Simulation summary

Ba2SbTaO6 in C2/m was studied in vdW-DF3-opt1 (remark: doubtful), where its effective mass of electrons equals 0.49 mₑ.
Within LDA, delafossite AgAlO2 in R-3m (+0.75% uniaxial strain along [11-20]) is found to have an effective mass of electrons of 0.51 mₑ.
Within HSE12s, C15H7Cl2N4O2 in P21/c (at 2 GPa) is found to have an effective mass of electrons of 0.70 mₑ.
Within rVV10, SiClF3 in Cmc21 (at 3 GPa) is found to have an effective mass of electrons of 0.53 mₑ.
Ge2SnSiO8 in Pmmm, #47 (+2% strain applied along the [001] axis) was studied in r2SCAN, where its effective mass of electrons equals 0.27 mₑ.
Within rVV10, C26H18N4Ni in Cmc21, #36 is found to have an effective mass of electrons of 2.35 mₑ.
C11H24Cl6In2Te2 in P-1, #2 was studied in rVV10, where its effective mass of electrons equals 1.23 mₑ.
CaF2 in Fm-3m, #225 was studied in LDA, where its effective mass of electrons equals 0.54 mₑ.
SNF3 in Pnma, #62 was studied in r2SCAN+D3(BJ), where its effective mass of electrons equals 0.82 mₑ.
Mg2Zn3Se2O3 in P1, #1 was studied in HSE06, where its effective mass of electrons equals 0.20 mₑ.
Within r2SCAN, CsNbCl6 in F-43m, #216 (remark: doubtful) is found to have an effective mass of electrons of 2.23 mₑ.
Within PBEsol, Cu2AlGaSSe3 in P1 is found to have an effective mass of electrons of 0.10 mₑ.
PdPtSe2O6 in P-1 (-1% uniaxial strain along [001]) was studied in r2SCAN+rVV10, where its effective mass of electrons equals 1.50 mₑ.
Within HSE06+D3(BJ), C4H4GaI3N2 in P-1 (-2.4% biaxial strain in the (010) plane) (remark: doubtful) is found to have an effective mass of electrons of 4.32 mₑ.
Fr2NiF6 in Fm-3m, #225 (+1.5% (001) biaxial strain, out-of-plane dimension fixed) was studied in BEEF-vdW (remark: doubtful), where its effective mass of electrons equals 4.95 mₑ.
C8H6Te2 in P21/c, #14 was studied in r2SCAN (remark: doubtful), where its effective mass of electrons equals 2.48 mₑ.
Na3CrH6 in C2/m, #12 (under biaxial strain of -1% in the (001) plane) was studied in LDA, where its effective mass of electrons equals 0.91 mₑ.
Within HSE06, Ba2AgSbO6 in I4/m, #87 ([001] axis strained by +2.4%, remaining dimensions unchanged) is found to have an effective mass of electrons of 4.24 mₑ.
SnPtS4 in Imma, #74 (lattice parameters set to SnPtSe4 values) was studied in SG4, where its effective mass of electrons equals 0.56 mₑ.
C4O2Se4 in P21/c, #14 (under biaxial strain of +1.5% in the (010) plane) was studied in r2SCAN+D3(BJ), where its effective mass of electrons equals 2.26 mₑ.
Within TM, BaSrPb2Zn2N4 in Amm2 is found to have an effective mass of electrons of 0.23 mₑ.
BaHfAsPO8 in Cm, #8 (under biaxial strain of +1.6% in the (100) plane) was studied in HSE06, where its effective mass of electrons equals 0.64 mₑ.
Within LAK, Au3CuS2 in I41/amd is found to have an effective mass of electrons of 0.23 mₑ.
Within r2SCAN, GdSiO in R-3m, #166 (remark: doubtful) is found to have an effective mass of electrons of 0.34 mₑ.